DFT results

Within r2SCAN, the (101̄4) InMg₂Pd₃ surface (R3̄m, rhombohedral) (remark: perhaps lowered by a distortion) is found to have a surface energy of 1.04 J/m2. ordered MgSe₀.₅S₀.₅ (R3̄m, rhombohedral) (temperature: 300) was studied in r2SCAN+rVV10, where its lattice thermal conductivity along c at 300 K by the Boltzmann equation in r2SCAN equals 6.06 W/(m K).